Calculated properties

An aluminum-site vacancy in zinc-blende AlAs (in its lowest form at each charge) was studied in HSE06 (remark: the spin is unsure; not checked against measurements), where its relaxation volume at charge -1, Fermi level at the top of the valence band equals -7.2 Å^3, its relaxation volume of the defect with charge -1, electron chemical potential at the CBM equals -3.8 Å^3, its (dE_f/dε_∥)_min over orientations, (001) biaxial strain, tension positive, q = -1, EF = E_VBM equals 4 meV/%, its max. slope of formation energy vs. (001) biaxial tensile strain across orientational variants of the defect, q = -1, EF = VBM equals 51 meV/%, its lowest slope of formation energy vs. tensile strain among defect orientations, uniaxial stress along [110], charge -1, Fermi level at the valence band maximum equals -22 meV/% and its max. dE_f/dε over orientations (uniaxial stress ∥ [110], tensile ε > 0, q = -1, EF = E_VBM) equals 26 meV/%.
The silicon self-interstitial in Si3Ti5 (P63/mcm) was studied in r2SCAN, where its relaxation volume in a 192-site supercell equals 12.6 Å^3 and its shortest defect–Ti distance equals 2.41 Å.
Within r2SCAN, interstitial H in zinc-blende ZnSe (F-43m) (in the lowest form on its migration path) (remark: not checked against measurements) is found to have a relaxation volume at charge +1, Fermi level at the top of the valence band of 15.3 Å^3 and a relaxation volume of the defect with charge +1, electron chemical potential at the CBM of 25.8 Å^3.
Within DD-r2SCAN, a strontium-for-hafnium substitution in HfO4Zr (Pc) (an ordered alloy, in its lowest form at each charge) (remark: not checked against measurements) is found to have a relaxation volume of the defect with charge 0 of 14.5 Å^3, a biaxial strain coefficient of the formation energy, (001) plane, tensile strain positive, charge state q = 0 of -201 meV/% and a slope of defect formation energy vs. axial tensile strain, uniaxial stress in the [100] direction, q = 0 of -86 meV/%.
Within HSE06, a defect pair of boron at a substitutional site and boron at a substitutional site in C (Fd-3m) (in its lowest form at each charge) (remark: the pair may not be bound) is found to have a relaxation volume at charge -2, Fermi level at the top of the valence band of 3.8 Å^3, a relaxation volume of the defect with charge -2, electron chemical potential at the CBM of 2.1 Å^3, a sensitivity of the defect formation energy to biaxial tensile strain in the (001) plane, charge state -2, electron chemical potential at the VBM of -197 meV/%, a lowest slope of formation energy vs. tensile strain among defect orientations, uniaxial stress along [110], charge -2, Fermi level at the valence band maximum of -99 meV/% and a max. dE_f/dε over orientations (uniaxial stress ∥ [110], tensile ε > 0, q = -2, EF = E_VBM) of -97 meV/%.
A vacancy of Mg in MgO (Fm-3m) (in its lowest form at each charge) was studied in HSEsol (remark: not checked against measurements), where its relaxation volume at charge -1, Fermi level at the top of the valence band equals 2.4 Å^3 and its relaxation volume of the defect with charge -1, electron chemical potential at the CBM equals -7.7 Å^3.
A defect pair of an indium-site vacancy and an interstitial hydrogen atom in CuAu-type As2GaIn (an ordered alloy, in its lowest form at each charge) was studied in HSE06 (remark: not checked against measurements), where its relaxation volume at charge -2, Fermi level at the top of the valence band equals -17.9 Å^3, its relaxation volume of the defect with charge -2, electron chemical potential at the CBM equals -51.1 Å^3, its sensitivity of the defect formation energy to biaxial tensile strain in the (001) plane, charge state -2, electron chemical potential at the VBM equals 174 meV/%, its formation energy change per unit tensile strain under uniaxial stress along [100] (tetragonal axes), lowest value over orientations, q = -2, EF at the valence band maximum equals 77 meV/% and its upper limit over orientations of the formation energy vs. tensile strain slope, [100] uniaxial stress in the tetragonal setting, charge -2, Fermi energy at the valence band edge equals 94 meV/%.
Within r2SCAN, a defect pair of a chlorine-for-oxygen substitution and an oxygen-site vacancy in monoclinic O2Zr (in the lowest form on its migration path) (remark: a rival form or path lies close; not checked against measurements) is found to have a relaxation volume at charge +1, Fermi level at the top of the valence band of 1.0 Å^3 and a relaxation volume of the defect with charge +1, electron chemical potential at the CBM of 1.1 Å^3.
Within DD-r2SCAN, a mercury-for-gallium substitution in GaInO4Zn (P2/m) (with its cations ordered, in its lowest form at each charge) (remark: not checked against measurements) is found to have a relaxation volume of the defect with charge 0 of 11.1 Å^3.
Interstitial N next to interstitial O in diamond cubic Si (Fd-3m) (in its lowest form at each charge) was studied in DD-r2SCAN, where its relaxation volume at charge -1, Fermi level at the top of the valence band equals 11.8 Å^3, its relaxation volume of the defect with charge -1, electron chemical potential at the CBM equals 14.5 Å^3, its (dE_f/dε_∥)_min over orientations, (001) biaxial strain, tension positive, q = -1, EF = E_VBM equals -185 meV/%, its max. slope of formation energy vs. (001) biaxial tensile strain across orientational variants of the defect, q = -1, EF = VBM equals 94 meV/%, its lowest slope of formation energy vs. tensile strain among defect orientations, uniaxial stress along [110], charge -1, Fermi level at the valence band maximum equals -147 meV/% and its max. dE_f/dε over orientations (uniaxial stress ∥ [110], tensile ε > 0, q = -1, EF = E_VBM) equals 66 meV/%.
A technetium-for-hafnium substitution in monoclinic HfO2 (P21/c) (in its lowest form at each charge) was studied in r2SCAN (remark: not checked against measurements), where its relaxation volume of the defect with charge 0 equals -0.7 Å^3.
A sulfur-for-silicon substitution in FeSi-type CoSi was studied in PBEsol (remark: not checked against measurements), where its relaxation volume equals 0.3 Å^3, its slope of the defect formation energy versus biaxial strain in the (001) plane (tensile positive) equals -6 meV/% and its ∂E_form/∂ε for [100] uniaxial loading with free lateral relaxation, tensile strain positive equals -2 meV/%.
Interstitial B in TiSi (Pnma) was studied in r2SCAN, where its relaxation volume in a 192-site supercell equals 7.0 Å^3, its shortest defect–Si distance equals 1.98 Å and its Bader charge of the B defect atom equals -2.07 e.
A defect pair of a boron-for-aluminum substitution and a nitrogen-site vacancy in wurtzite AlN (in its lowest form at each charge) was studied in HSE06 (remark: not checked against measurements), where its relaxation volume at charge +1, Fermi level at the top of the valence band equals -8.5 Å^3, its relaxation volume of the defect with charge +1, electron chemical potential at the CBM equals -1.5 Å^3, its sensitivity of the defect formation energy to biaxial tensile strain in the (001) plane, charge state +1, electron chemical potential at the VBM equals 218 meV/%, its lowest slope of formation energy vs. tensile strain among defect orientations, uniaxial stress along [100], charge +1, Fermi level at the valence band maximum equals 37 meV/% and its max. dE_f/dε over orientations (uniaxial stress ∥ [100], tensile ε > 0, q = +1, EF = E_VBM) equals 159 meV/%.
Within HSE06, an interstitial cobalt atom in alpha-Al2O3 (in its lowest form at each charge) (remark: not checked against measurements) is found to have a relaxation volume at charge +1, Fermi level at the top of the valence band of 10.2 Å^3 and a relaxation volume of the defect with charge +1, electron chemical potential at the CBM of 18.4 Å^3.
Within HSE06, a platinum-for-gallium substitution in α-GaN (in its lowest form at each charge) (remark: not checked against measurements) is found to have a relaxation volume at charge -1, Fermi level at the top of the valence band of 6.4 Å^3, a relaxation volume of the defect with charge -1, electron chemical potential at the CBM of 0.3 Å^3, a sensitivity of the defect formation energy to biaxial tensile strain in the (001) plane, charge state -1, electron chemical potential at the VBM of -19 meV/% and a slope of defect formation energy vs. tensile strain, uniaxial stress along [100], charge -1, Fermi level at the valence band edge of -7 meV/%.
A zirconium-for-titanium substitution in C54 Si2Ti was studied in r2SCAN (remark: not checked against measurements), where its relaxation volume equals 8.4 Å^3, its slope of the defect formation energy versus biaxial strain in the (001) plane (tensile positive) equals -125 meV/% and its ∂E_form/∂ε for [100] uniaxial loading with free lateral relaxation, tensile strain positive equals -63 meV/%.
Vanadium at a substitutional site in face-centered cubic Ir was studied in RPBE (remark: the same calculation in PBEsol missed its lab check), where its relaxation volume equals -1.4 Å^3, its slope of the defect formation energy versus biaxial strain in the (111) plane (tensile positive) equals 44 meV/% and its ∂E_form/∂ε for [100] uniaxial loading with free lateral relaxation, tensile strain positive equals 13 meV/%.
Within r2SCAN, B on Si's site in NbSi2 (P6222) is found to have a relaxation volume in a 243-site supercell of -5.8 Å^3, a shortest defect–Si distance of 2.43 Å and a Bader charge of the B defect atom of -0.76 e.
A defect pair of nitrogen at a substitutional site and an interstitial hydrogen atom in diamond-cubic Ge (in its lowest form at each charge) was studied in r2SCAN, where its relaxation volume at charge -1, Fermi level at the top of the valence band equals -4.8 Å^3 and its relaxation volume of the defect with charge -1, electron chemical potential at the CBM equals -12.3 Å^3.
Within r2SCAN, a ruthenium-for-titanium substitution in rock-salt NTi (Fm-3m) (remark: not checked against measurements) is found to have a relaxation volume of 0.7 Å^3, a slope of the defect formation energy versus biaxial strain in the (001) plane (tensile positive) of -20 meV/% and a ∂E_form/∂ε for [100] uniaxial loading with free lateral relaxation, tensile strain positive of -8 meV/%.
A tungsten-for-gallium substitution in monoclinic Ga2O3 (in its lowest form at each charge) was studied in r2SCAN (remark: not checked against measurements), where its relaxation volume at charge +2, Fermi level at the top of the valence band equals 4.8 Å^3 and its relaxation volume of the defect with charge +2, electron chemical potential at the CBM equals 19.2 Å^3.
Within r2SCAN, a boron-for-silicon substitution in hafnon (HfO4Si) (in its lowest form at each charge) (remark: not checked against measurements) is found to have a relaxation volume at charge -1, Fermi level at the top of the valence band of -6.3 Å^3, a relaxation volume of the defect with charge -1, electron chemical potential at the CBM of -10.2 Å^3, a sensitivity of the defect formation energy to biaxial tensile strain in the (001) plane, charge state -1, electron chemical potential at the VBM of 84 meV/% and a slope of defect formation energy vs. tensile strain, uniaxial stress along [100], charge -1, Fermi level at the valence band edge of 40 meV/%.
An yttrium-for-germanium substitution in alpha-quartz GeO2 (in its lowest form at each charge) was studied in DD-r2SCAN (remark: not checked against measurements), where its relaxation volume at charge -1, Fermi level at the top of the valence band equals 22.6 Å^3, its relaxation volume of the defect with charge -1, electron chemical potential at the CBM equals 15.0 Å^3, its sensitivity of the defect formation energy to biaxial tensile strain in the (001) plane, charge state -1, electron chemical potential at the VBM equals -82 meV/%, its lowest slope of formation energy vs. tensile strain among defect orientations, uniaxial stress along [100], charge -1, Fermi level at the valence band maximum equals -54 meV/% and its max. dE_f/dε over orientations (uniaxial stress ∥ [100], tensile ε > 0, q = -1, EF = E_VBM) equals 19 meV/%.